Calculations on Ag2F3 in R-3c (starting from the R-3 structure) with r²SCAN yield a ΔH_f of -1.23 eV per atom.
Calculations on ordered In0.625Ga0.375P in C2/m with r²SCAN+SOC (remark: doubtful: it includes the strain energy of another functional's geometry) yield a ΔH_f of -0.06 eV per atom.